Simulation summary

We ran r2SCAN+rVV10 on C4P2F12 (P-1, no. 2) and found that its formation energy is -1.54 eV per atom.